1. zinc-blende Si0.5Ge0.5, W_Si center, an ordered alloy, charge 0, spin 1, about Td symmetry: DD-PBE0 on HSE06 geometries N↑ − N↓ summed over all Ge atoms 0.13 electrons, N↑ − N↓ summed over all Si atoms 0.22 electrons, N↑ − N↓ summed over all W atoms 1.65 electrons